Computed values

Crystal & Space group & Case & Theory & Remark & Result \\
\hline
BaSnBi2 & Cmcm & - & GGA-PBEsol & - & volume 33.6 Å³ per atom \\
Ba2CaB2Se6 & C2/m & - & r²SCAN0 & - & calculated band gap 3.51 eV \\
ordered AlTe0.5Se0.5 & P-3m1 & - & HSE06+D3(BJ) & doubtful: it includes the strain energy of another functional's geometry & formation energy -0.55 eV per atom \\
Th2ZrO6 & P-3m1 & - & r²SCAN & doubtful & hole mass (harmonic mean over directions) 1.882 m_e \\
PbSiAs2 & I-42d & - & r²SCAN & - & formation energy -0.02 eV per atom \\
Ba2SrIrSe6 & Fm-3m & - & r²SCAN & - & formation energy -1.19 eV per atom \\
Ga5P2AsSb2 & I-4m2 & -3% biaxial strain parallel to (001) & r²SCAN & - & calculated smallest direct gap 0.702 eV \\
Ni2Ag2In5Bi & P3m1 & - & GGA-PBEsol & - & volume 20.6 Å³ per atom \\
Y3GaO6 & Cmc21 & +2% biaxial strain parallel to (001) & r²SCAN & - & mean electron effective mass 0.47 electron masses \\
Sc6Bi2SbTe3 & C2/m & -4.5% biaxial strain in the (001) plane, other dimensions held & r²SCAN & - & density of states within about 0.4 eV of the Fermi level 0.487 states/eV per atom; energy relative to the unstrained cell 53.40 meV/atom; mean in-plane stress, positive in tension -8.039 GPa \\
BI3 & P63/m & P = 6 GPa & TASK & - & mean electron effective mass 0.93 electron masses \\
Ca3MgMo4O16 & C2 & - & GGA-PBEsol & - & calculated smallest direct gap 2.782 eV \\